{"compound": "CaLaAgTe3", "space_group": "P21/m", "system": "(010) surface, 4.3 Å film", "method": "DFT (PBEsol)", "mean nearest-neighbor separation [Å]": 2.869, "film thickness measured between the outermost atomic centers [Å]": 3.690, "shortest nearest-neighbor distance [Å]": 2.726}
{"compound": "(010) monoclinic TaSiC₂ surface", "space_group": "Cm", "system": "4.9 Å film", "method": "DFT (r2SCAN)", "mean nearest-neighbor separation [Å]": 1.885, "film thickness measured between the outermost atomic centers [Å]": 3.393, "shortest nearest-neighbor distance [Å]": 1.771}
{"compound": "(001) tetragonal RuPt₂ surface", "space_group": "I4/mmm", "system": "5.8 Å film", "method": "DFT (r2SCAN)", "mean nearest-neighbor separation [Å]": 2.662, "film thickness measured between the outermost atomic centers [Å]": 3.655, "shortest nearest-neighbor distance [Å]": 2.662}
{"compound": "Y6GaTe5", "space_group": "C2/m", "system": "(010) surface, 6.4 Å film", "method": "DFT (r2SCAN)", "mean nearest-neighbor separation [Å]": 2.923, "film thickness measured between the outermost atomic centers [Å]": 4.585, "shortest nearest-neighbor distance [Å]": 2.757}
{"compound": "(112̄0) hexagonal Mn₄AuC₂As surface", "space_group": "P6̄m2", "system": "5.9 Å film", "method": "DFT (r2SCAN)", "mean nearest-neighbor separation [Å]": 2.105, "film thickness measured between the outermost atomic centers [Å]": 5.396, "shortest nearest-neighbor distance [Å]": 1.922}
{"compound": "Sr2HfS4", "space_group": "Pbam", "system": "(100) surface, 18.2 Å film", "method": "hybrid DFT (HSE06)", "mean nearest-neighbor separation [Å]": 2.640, "film thickness measured between the outermost atomic centers [Å]": 17.70, "shortest nearest-neighbor distance [Å]": 2.392}
{"compound": "TiCo3", "space_group": "R-3m", "system": "(0001) surface, 6.1 Å film", "method": "DFT (r2SCAN)", "remark": "doubtful", "mean nearest-neighbor separation [Å]": 2.505, "film thickness measured between the outermost atomic centers [Å]": 4.150, "shortest nearest-neighbor distance [Å]": 2.496}
{"compound": "(112̄0) rhombohedral SnGe₄SSe₄ surface", "space_group": "R3m", "system": "7.9 Å film", "method": "hybrid DFT (HSE06)", "mean nearest-neighbor separation [Å]": 2.537, "film thickness measured between the outermost atomic centers [Å]": 6.320, "shortest nearest-neighbor distance [Å]": 2.496}